Calculated properties

rev-vdW-DF2//r2SCAN+rVV10 predicts that the reaction Ge-H* + HfCl4 → Ge-Cl* + HfHCl3 on Si0.5Ge0.5(100)-(2×1), with one H on each dimer atom (1.22 nm² cell) (remark: not checked against measurements; one random arrangement of the alloy) has a reaction energy (from the separated reactants to the adsorbed products) of 0.52 eV, a reaction energy (from the separated reactants to the separated products) of 1.23 eV and a desorption energy of the gaseous product of 0.71 eV.